Formula  Symmetry  Case  Theory  Remark  γ_surf [J/m²]
Nb3MoCN2  #71  (100) surface, 4.4 Å film  r2SCAN  -  1.62
Mg2Cd3SeTe4  R3m  (11-20) surface, 4.5 Å film  LDA  doubtful: it includes the strain energy of another functional's geometry  0.37
Zr2Ti2CrN5  #107  (110) surface, 6.6 Å film  PET-OMat-S (machine-learned potential)  not the ground state  0.95
Zr4CuGa  #124  (101) surface, 8.1 Å film  HSEsol  doubtful: it includes the strain energy of another functional's geometry  1.82
SrPtGa3  Cmcm  (100) surface, 9.4 Å film  GAM  doubtful: it includes the strain energy of another functional's geometry  0.80
GaAl2P3  Cmc21  (010) surface, 10.0 Å film  SevenNet-l3i5 (machine-learned potential)  -  0.79
ytterbium(II) bromide  #58  (010) surface, 13.5 Å film  HSE06  -  0.23
BeCdSe2  #31  (100) surface, 11.7 Å film  PET-MAD-S 1.6 (machine-learned potential)  -  0.33